DFT results

[PBEsol with the coupling to phonons] YCuAs2 in P4/nmm: Sommerfeld coefficient = 2.88 mJ/(mol K²)